ωB97X-D3(BJ) predicts that gaseous TeCl(NHtBu)⁻ (doublet, anion of: (tert-butylamido)chlorotellurium) has a Hirshfeld charge on Te of -0.07 e, a Hirshfeld charge on Cl of -0.63 e, a Hirshfeld population charge on the tert-butylamido ligand of -0.30 e, a Hirshfeld atomic spin population of tellurium of 0.71, a Hirshfeld atomic spin population of chlorine of 0.08 and a NHtBu Hirshfeld spin population of 0.21.